First-principles data

Al4As3PO16 [I-4]
functional: DFT-PBE
mean electron mass: 0.66 m_e

In2Al2P3As [#38]
functional: GLLB-SC
mean electron mass: 0.32 m_e